Calculated properties

r2SCAN+rVV10 run on Cs4Y3NpTe8 (space group R-3m) finished: mean Bader charge (Cs) = 0.75 e, mean Bader charge (Y) = 1.89 e, mean Bader charge (Np) = 1.68 e, mean Bader charge (Te) = -1.30 e